Cu4CoSn2S7 in C2 / HSE06 hybrid DFT (remark: not the ground state) / calculated band gap Eg: 1.1 eV
K2CdGeO4 in I-4, (100) surface, 11.8 Å film / HISS / calculated band gap Eg: 4.5 eV
HfB in Cmcm / HSEsol / calculated band gap Eg: 0.0 eV; vs lab value: HfB (phase not stated): band gap 0 eV (a metal, no gap)
tetragonal Ir1 Pt1 Si1 in #129 / HSE12 / calculated band gap Eg: 0.0 eV